Task: estimate the scalar-relativistic r²SCAN result for an isolated system of one neutral sodium atom and one neutral mercury atom (state: lowest found, ratio: interaction energy / unscreened nuclear repulsion energy) (remark: not checked against measurements).
Answer: screening function (0.25 Å apart) 0.166, screening function (0.3 Å apart) 0.128, screening function (0.35 Å apart) 0.100, screening function (0.4 Å apart) 0.0804, screening function (0.45 Å apart) 0.0649 and screening function (0.5 Å apart) 0.0526